Calculated properties

| crystal | system | theory | remark | result |
|---|---|---|---|---|
| oxygen interstitial (O_i) in amorphous InGaZnO4 | at a site where it rests at charge 0 as a peroxide ion, with O bonded to Ga at 2.00 Å, Zn at 2.28 Å, and O bonded to Ga at 1.93 Å, Zn at 2.14 Å, In at 2.43 Å, Fermi level at the conduction band minimum, against ½O2 | HSE06 | a learned potential made the glass; not checked against measurements, and a related check on crystals missed; a single hole may be bound too weakly; one site in one model; a lower form of another sort isn't counted | E^f (q = -1) 0.64 eV |
| PF2O on Rh(111) | - | r2SCAN+rVV10//rev-vdW-DF2 | the same calculation in rev-vdW-DF2 missed its lab check; the slab's lower magnetic state isn't used | E_f (vs. H2O(g), PH3(g), HF(g), H2(g)) -3.38 eV |
| an O vacancy near the interface of SiO2 on 4H-SiC(11-20) | 3.9 Å into the amorphous SiO2 from interface 1, at a site bonded to 2 Si, Fermi level at the VBM of 4H-SiC, against O2 molecules | r2SCAN | one site in one model; not converged with the cell's size; not checked against measurements | defect formation energy E_f for q = +2 7.35 eV |
| CH3C(C)CH2 adsorbed on the Al-terminated Al3Ta(110) surface | - | r2SCAN+rVV10//rev-vdW-DF2 | the same calculation in rev-vdW-DF2 missed its lab check | formation energy (reference species: CH4(g), H2(g)) 4.63 eV |
| cyclo[CCCHCHCH] adsorbed on Al-terminated γ-TiAl(110) | - | rev-vdW-DF2 | this method missed its lab check | formation energy (reference species: CH4(g), H2(g)) 5.31 eV |
| CH2C(CH2)NCHC adsorbed on the Si-terminated NiSi2(111) surface | - | r2SCAN+rVV10//rev-vdW-DF2 | the same calculation in rev-vdW-DF2 missed its lab check | ΔE_f (vs. CH4(g), NH3(g), H2(g)) 6.78 eV |
| surface-bound CCC on IrSi (011) in the b < a < c axis setting, Si-terminated | - | r2SCAN+rVV10//rev-vdW-DF2 | the same calculation in rev-vdW-DF2 missed its lab check | formation energy (reference species: CH4(g), H2(g)) 6.83 eV |
| PF adsorbed on Ni/Si-terminated NiSi(010) (axes b < a < c) | - | RPBE//rev-vdW-DF2 | the same calculation in rev-vdW-DF2 missed its lab check | ΔE_f (vs. HF(g), PH3(g), H2(g)) -1.12 eV |
| CCHO on Ru(10-11) | - | r2SCAN+rVV10//rev-vdW-DF2 | the same calculation in rev-vdW-DF2 missed its lab check | ΔE_f (vs. CH4(g), H2O(g), H2(g)) 1.85 eV |
| CH3CH adsorbed on Si-terminated tetragonal WSi2(112) | - | optB88-vdW//rev-vdW-DF2 | the same calculation in rev-vdW-DF2 missed its lab check; the surface itself rearranges | formation energy (reference species: CH4(g), H2(g)) 1.11 eV |
| RuCl2 adsorbed on the Al-terminated RuAl(100) surface | - | RPBE//rev-vdW-DF2 | the same calculation in rev-vdW-DF2 missed its lab check | reaction energy of formation from solid ruthenium, gaseous HCl and gaseous H2 -1.57 eV |
| Al(N(CH3)2)(Me-amd) adsorbed on Al/Rh-terminated RhAl(110) | Me-amd: N,N'-dimethylacetamidinate | RPBE//rev-vdW-DF2 | the same calculation in rev-vdW-DF2 missed its lab check | formation energy w.r.t. Al(s) + CH4(g) + NH3(g) + H2(g) 5.38 eV |
| CH3C(C)O on Co(0001) | - | RPBE//rev-vdW-DF2 | the same calculation in rev-vdW-DF2 missed its lab check | ΔE_f (vs. CH4(g), H2O(g), H2(g)) 4.59 eV |
| PH2 on Cu(111) | - | optB88-vdW//rev-vdW-DF2 | the same calculation in rev-vdW-DF2 missed its lab check | formation energy (reference species: PH3(g), H2(g)) -0.68 eV |
| Mo((CH3)3CN)2(CH3NCH2)(N(CH3)2) adsorbed on Mo/N-terminated β-Mo2N(001) | - | r2SCAN+rVV10//rev-vdW-DF2 | the same calculation in rev-vdW-DF2 missed its lab check; the program warned about an electronic state | formation energy w.r.t. Mo(s) + CH4(g) + NH3(g) + H2(g) 6.15 eV |
| CHCHO on Mo(110) | - | r2SCAN+rVV10//rev-vdW-DF2 | the same calculation in rev-vdW-DF2 missed its lab check | ΔE_f (vs. CH4(g), H2O(g), H2(g)) 1.09 eV |